Calculated properties

W2TiS5Te [Cm]; B3LYP+SOC; calculated smallest direct gap 1.044 eV
hexagonal Mo4GaGeC2 [P-6m2]; rSCAN; density of states within about 0.2 eV of the Fermi energy 0.512 states/eV per atom
trigonal GaSb2BAs4 [P3m1], at the lattice parameters of GaAl2BAs4; GGA-PBEsol; lowest optical-branch frequency at the BZ center (negative for an imaginary mode) -63.15 1/cm
trigonal Ca2GeS3 [P-3m1]; MS1; atomic volume 23 Å³/atom